DFT results

orthorhombic Pb2Ta2Sc3B8 (Immm) / r2SCAN meta-GGA / magnetic moment: 0.00 μB per atom
ferripyrophyllite (FeSi2O6H) (P-1) / r2SCAN+U+rVV10 / formation energy: -2.43 eV per atom
orthorhombic Mo3C2 (Cmcm), (011) slab / r2SCAN meta-GGA / surface energy: 2.29 J/m²
CoIr2 (P63/mmc), (10-10) surface / r2SCAN meta-GGA / surface energy: 2.52 J/m²
Cu2ZnGeO4 (P2/c) / HSE06 hybrid DFT / formation energy: -1.21 eV per atom
trigonal Zn8Cu6Ni (P-3m1) / r2SCAN meta-GGA / density: 8.59 g/cm³ / energy above competing phases: 18 meV/atom / cohesive energy: 2.77 eV/atom / states at Fermi level: 0.27 per eV per atom
Zr15GeO32 (I-42m) / r2SCAN meta-GGA / formation energy: -3.59 eV per atom
cubic Al16Au7As (Fm-3m), point defect H_i / r2SCAN meta-GGA / binding energy of one added H atom: -0.67 eV / volume that one added H atom takes up: 6.8 Å³ / change of the cell's net moment with one H atom added: 0.00 μB
hexagonal Al2W4Ti5B4C5 (P6_3/mmc) / GGA-PBEsol / formation energy: -0.68 eV per atom
monoclinic Pd2BaGeSi (Cc) / r2SCAN meta-GGA / magnetic moment: 0.00 μB per atom
Sr2Ag5Sn3 (Ibam), interstitial H / r2SCAN meta-GGA / binding energy of one added H atom: -0.19 eV / volume that one added H atom takes up: 4.0 Å³ / change of the cell's net moment with one H atom added: 0.00 μB
Y8P3S4 (C2/m) / r2SCAN meta-GGA / formation energy: -2.00 eV per atom
trigonal LiAsTeO6 (P-31c), face: (0 0 1) / r2SCAN meta-GGA / share of the equilibrium shape on {0001}: 54 %
α-quartz GeO2 / HSE06 hybrid DFT / calculated least direct gap: 5.58 eV / density: 4.11 g/cm³ / energy above competing phases: 11 meV/atom; vs experiment: band gap 6.6 eV (hexagonal, quartz type), density 4.2797 g/cm³ (quartz form, X-ray)
monoclinic NaB4C2N3 (C2/c) / r2SCAN meta-GGA / shear modulus: 71 GPa / Young's modulus: 173 GPa
rhombohedral Cd2Sr6As2S5 (R-3m) / HSE06 hybrid DFT / calculated least direct gap: 1.94 eV